Crystal & Symmetry & Theory & Bulk modulus [GPa] & expt. \\
\hline
InAgS2 & No. 33 & r2SCAN meta-GGA & 58 & InAgS2 (chalcopyrite, I-42d): bulk modulus = 54.1 GPa \\
Y2CoZnC & P4/mmm & r2SCAN meta-GGA & 99 & - \\